DFT results

At the HSE06 (relaxed in HSE06) level, H interstitial in 1:1:1 (In:Ga:Mg) amorphous In-Ga-Mg oxide (N = 154 atoms, sample 5, E<sub>F</sub> − E<sub>CBM</sub> = 0, with respect to ½H<sub>2</sub>) (remark: a learned potential made the glass; not checked against measurements) shows a formation energy at the most stable site in charge state +1 of -1.15 eV, a formation energy at the energetically preferred site for net charge -1, taking only the hydride form for the -1 state of 0.43 eV and a formation energy of a hydroxyl with two nearby trapped electrons at the most stable site in charge state -1 of -0.30 eV.
According to r2SCAN, H interstitial in 4:1:1 (In:Sn:Zn) amorphous In-Sn-Zn oxide (N = 150 atoms, sample 4, E<sub>F</sub> − E<sub>CBM</sub> = 0, with respect to ½H<sub>2</sub>) (remark: a learned potential made the glass; not checked against measurements) has a formation energy at the most stable site in charge state +1 of -1.56 eV and a formation energy at the energetically preferred site for net charge -1, taking only the hydride form for the -1 state of 1.44 eV.